a regular Si-Si bond with added H near the interface of Si4O5N2 on Si(001), 1.0 Å into the Si from interface 1 by TASK (remark: one site in one model; the passivant doesn't stay bonded at the defect; the defect moves or rebonds away from this site; the same calculation in HSE06 missed its lab check) → thermodynamic transition level ε(+1/0) relative to the Si valence band maximum 0.53 eV
single Si vacancy in the near-interface region of HfO$_{2}$ on (001)-oriented Si, 4-fold Si-coordinated site in Si, 1.7 Å away from interface 1, where the upper Si(001) face meets HfO$_{2}$ by HISS (remark: one site in one model; one charge is only metastable; includes a wider rearrangement of the stack; not converged with the cell's size; the same calculation in HSE06 missed its lab check) → thermodynamic transition level ε(+1/0) relative to the Si valence band maximum 1.81 eV